Calculated properties

r2SCAN+SOC gives the (010) face of AuAl [#62] (d$_{slab}$ = 8.8 Å) a surface energy per unit area of 1.3 J/m2.